Calculated properties

Pu2Rb3Se6Ti (C2/m, no. 12) by r2SCAN+rVV10 -> rubidium 4p occupation number per atom 6.0, band center ε_4p − E_VBM of occupied Rb states -11.88 eV, plutonium 6d occupation number per atom 2.0, plutonium 5f occupation number per atom 5.3, band center ε_5f − E_VBM of occupied Pu states -0.95 eV, titanium 3d occupation number per atom 2.6
As3Ir4La2Sc (P-4m2, no. 115) by DFT (r2SCAN) -> absorptive part ε2 of the interband dielectric function averaged from 800 to 2500 nm 22
V6Mo5Sn (Immm) by DFT (r2SCAN) -> vanadium 3d occupation number per atom 3.9, normalized first moment of the occupied V 3d projected density of states about EF -1.77 eV, molybdenum 4d occupation number per atom 5.4, normalized first moment of the occupied Mo 4d projected density of states about EF -2.26 eV, tin 5s occupation number per atom 1.3, normalized first moment of the occupied Sn 5s projected density of states about EF -8.84 eV
Mg2Pt9Zr (P4/mmm, no. 123) by DFT (r2SCAN) -> Zr 4d projected DOS at the Fermi level (states/eV per Zr atom) 0.28, Pt 5d projected DOS at the Fermi level (states/eV per Pt atom) 0.79
AlFr2O12Te3 (R-3m, no. 166) by DFT (r2SCAN) -> total spin magnetization with SOC 1.00 μB per formula unit
C14H8Ag2N8 (P-1) by r2SCAN+rVV10 -> average Bader charge of Ag 0.66 e, average Bader charge of C 0.66 e, average Bader charge of N -1.41 e, average Bader charge of H 0.10 e
MgO4RbV (F-43m, no. 216) by hybrid DFT (HSE06) -> calculated band-gap energy 5.29 eV
Fe2MnY2 (Pmmn, no. 59) by DFT (r2SCAN) -> calculated band-gap energy 0.00 eV